Calculated properties

| Crystal | Space group | System | Functional | Remark | Result |
|---|---|---|---|---|---|
| Mg7Pd2Ag | P3m1 | - | optPBE-vdW | - | computed energy band gap 0.00 eV |
| PdAg8 | I4/mmm | neutral silver vacancy (next to 10 Ag and 2 Pd), 27-atom cell | HSE06 | - | density of electronic states g(E) within roughly 0.4 eV on either side of the Fermi level 0.202 states/eV per atom |
| MgSiPAs | - | slab model of the (010) surface, about 8 Å thick ({110} on the underlying tetragonal axes), with Sb for the outermost As | HSE12 | - | valence band maximum below the vacuum level 5.64 eV |
| Li2O | Fm-3m | Cd substituting for Li, 3.85% Cd | PBEsol | - | M_tot per cell 0.974 μ_B; highest spin magnetic moment among all atomic sites 0.172 μ_B |
| ε-FeSi-type nickel monosilicide | - | substitutional manganese impurity at the silicon site, 1 in 16 | r2SCAN | - | density of electronic states g(E) within roughly 0.4 eV on either side of the Fermi level 0.331 states/eV per atom; spin polarization P close to the Fermi level -11.56 %; M_tot per cell 4.325 μ_B; highest spin magnetic moment among all atomic sites 3.733 μ_B |
| PtNi6 | R-3 | - | PET-OMat-S (machine-learned potential) | - | formation energy from the elements -0.04 eV per atom |
| Ta2WMoN4 | P2/m | - | HISS | - | density of electronic states g(E) within roughly 0.4 eV on either side of the Fermi level 0.294 states/eV per atom |
| Au4In5Sn3 | Fmm2 | neutral Au vacancy, 24-atom cell, from the pure elements | PBEsol | - | E_f 1.09 eV |
| Cd3Hg2ZnTe6 | Pm | neutral Hg vacancy (site 2 of 2), 24-atom cell, from the pure elements | PET-OMAD-S (machine-learned potential) | - | E_f 1.75 eV |
| lanthanum oxybromide (LaOBr) | P4/nmm | - | BLYP | doubtful: it includes the strain energy of another functional's geometry | formation energy from the elements -3.11 eV per atom |
| (10-10)-oriented Y3RhIn2Al3 surface | P-62m | 18.5 Å film | HSE06 | doubtful: it includes the strain energy of another functional's geometry | surface energy 1.25 J m⁻² |
| (110)-oriented Sr2RuH6 surface | Fm-3m | 5.3 Å film | HSE06 | - | height difference between the highest and lowest nuclei in the film 4.686 Å; shortest nearest-neighbor distance 1.709 Å |
| (110)-oriented Fe3Co2Pd surface | P4/mmm | 5.8 Å film | PBEsol | - | average nearest-neighbour interatomic distance 2.409 Å; height difference between the highest and lowest nuclei in the film 4.031 Å; shortest nearest-neighbor distance 2.344 Å |
| Rh2Pt | Pnma | neutral Rh vacancy (site 1 of 2), 24-atom cell, Rh-rich | PBEsol | - | E_f 1.56 eV |
| Rb4RhO4 | C2/m | - | TASK | - | magnetic moment 0.33 Bohr magnetons per atom |
| HfPd3 | Pm-3m | substitutional titanium impurity at the hafnium site, 1 in 8 | PBEsol | doubtful | energy of substitution 0.79 eV |
| Cu8SnGe | P422 | - | HSE06 | - | formation energy from the elements 0.14 eV per atom |
| ScBiS3 | P2_1/m | - | PET-OMat-S (machine-learned potential) | - | Voigt–Reuss–Hill shear modulus 15.74 GPa; E_VRH 40.48 GPa; isotropic Poisson ratio (VRH) 0.286; v_L (polycrystal) 3.428 km/s; polycrystalline transverse sound velocity 1.876 km/s; Debye characteristic temperature from elastic data 210.2 K |
| Mg2PdAl | P63/mmc | (0001) surface, 4.3 Å film | BLYP | doubtful: it includes the strain energy of another functional's geometry | surface energy 0.55 J m⁻² |
| Cd2Hg2S3Te | Pm | substitutional gallium impurity at the mercury site (next to 3 S and 1 Te), 1 in 8 | PBEsol+D3(BJ) | doubtful: it includes the strain energy of another functional's geometry | energy of substitution 0.07 eV |
| MgY4Ga3 | P4/mmm | substitutional silver impurity at the magnesium site, 1 in 4 | r2SCAN | - | energy of substitution -0.58 eV |
| Cd6STe5 | C222 | - | MS1 | - | computed largest E_g near the Fermi energy 0.897 eV; computed energy of the lowest unoccupied state relative to the highest occupied state 0.897 eV |
| Ti3RuPd4 | P4/mmm | - | HSE06 | - | density of electronic states g(E) within roughly 0.4 eV on either side of the Fermi level 0.347 states/eV per atom |
| CuSiO3 | Pmma | Se substituting for O (2-fold site), 1 in 18 | HSE06+D3(BJ) | not the ground state | computed energy of the lowest unoccupied state relative to the highest occupied state 3.095 eV; M_tot per cell 6 μ_B; highest spin magnetic moment among all atomic sites 0.780 μ_B |
| MgNi2Ga | P4/mmm | - | LDA | - | density of electronic states g(E) within roughly 0.2 eV on either side of the Fermi level 0.545 states/eV per atom; mean Fermi speed 5.011 10⁵ m/s |
| TiTaWRu | P4mm | - | r2SCAN+rVV10 | - | density of electronic states g(E) within roughly 0.2 eV on either side of the Fermi level 0.562 states/eV per atom; mean Fermi speed 4.729 10⁵ m/s |
| Hf2TaSSe5 | Cm | nanosheet, 1 layer | HSE12s | doubtful | electron work function 5.02 eV |
| FeB | Cmcm | Zr substituting for Fe, 1 in 12 | r2SCAN | - | density of electronic states g(E) within roughly 0.4 eV on either side of the Fermi level 0.475 states/eV per atom; spin polarization P close to the Fermi level -29.70 %; M_tot per cell 22.46 μ_B; highest spin magnetic moment among all atomic sites 2.209 μ_B |
| CaAg6Al6 | C2/m | neutral silver vacancy (site 2 of 3), 26-atom cell, from the pure elements | optPBE-vdW | doubtful: it includes the strain energy of another functional's geometry | E_f 0.68 eV |
| 2H-niobium diselenide | P6_3/mmc | substitutional aluminum impurity at the niobium site, 1 in 8 | r2SCAN+D3(BJ) | doubtful: the cells may differ in a second way, such as a distortion that only some of them made, so their differences needn't come from the stated change | energy of substitution 2.18 eV |
| Cs2NiBr5 | I4mm | - | r2SCAN | - | volume per atom 37.9 Å^3/atom |
| MgLa2TiO6 | C2/m | neutral oxygen self-interstitial, 30-atom cell | EV93 | - | computed largest E_g near the Fermi energy 3.416 eV; computed energy of the lowest unoccupied state relative to the highest occupied state 3.416 eV |